First-principles data

At the rVV10 level, a substitutional Hf impurity at the Pt site in sudovikovite (PtSe2) (1 in 9) (remark: doubtful: it relaxed to a cell whose proportions differ from the given one's by over 8%) shows a D(E) averaged from about 0.4 eV below to about 0.4 eV above EF of 0.261 states/eV per atom.
According to r²SCAN+D3(BJ)-ATM+SOC, a substitutional Sr impurity at the La site (13-fold site) in Mg3La4Y (P4/mmm) (1 in 16) has a D(E) averaged from about 0.4 eV below to about 0.4 eV above EF of 1.151 states/eV per atom.